Simulation summary

Crystal & Symmetry & Case & Theory & Remark & Result \\
\hline
BaO3Pd & P63mc, #186 & - & r2SCAN meta-GGA & - & cell length a 5.720 Å; lattice parameter c 5.327 Å; D_calc 6.419 g cm⁻³; mean nearest-neighbour (NN) spacing 2.163 Å; closest interatomic contact involving palladium 2.007 Å \\
HgSe2Zn & Cm, #8 & at 2 GPa & Stillinger-Weber (force field) & - & lowest zone-centre optic mode frequency (negative when imaginary) 50.51 cm^-1 \\
S4SnW & P2/m, #10 & - & rVV10 & - & cell volume per atom 21.9 Å³ per atom \\
BaAg3In & I4mm & - & rev-vdW-DF2 & - & cell volume per atom 26.0 Å³ per atom \\
FeNbO6PbSr & F-43m, #216 & - & PET-OMat-S (machine-learned potential) & not the ground state & bulk modulus 194 GPa \\
AlCa2Pd3 & R-3m, #166 & - & DFT (PBEsol) & - & cell volume per atom 18.4 Å³ per atom \\
Cd2MgTe3 & Cmc21, #36 & -2.25% uniaxial strain along [001] & DSH & - & calculated electronic band gap 2.60 eV \\
CNbZr2 & Cmcm, #63 & - & r2SCAN+SOC & - & calculated electronic band gap 0.00 eV \\